Computed values

Compound & System & Theory & Remark & Adsorption energy before reaction (negative if bound) [eV] & Reaction energy (from the separated reactants to the product) [eV] \\
\hline
H-covered Si(001)-(2×1) with rebonded SB step edges, apart from the reacting sites & reaction GeH4(g) → GeH3* + H* (dissociative adsorption) at the two atoms of the upper terrace's last dimer (bare Si and bare Si), surface supercell of 4.73 nm² & RPBE//r2SCAN+rVV10 & not checked against measurements & 0.06 & -1.91 \\
(101) surface of α-cristobalite SiO2 with a single-silanol density of 4.9 nm⁻² & etch step (*O)3SiBr + HF(g) → (*O)2SiBrF + *OH (HF breaking the Si-O back bond), in-plane cell area of 1.63 nm² & HSE06-D3(BJ)//r2SCAN+rVV10 with a ωB97M-V cluster correction & not checked against measurements & -0.58 & 0.75 \\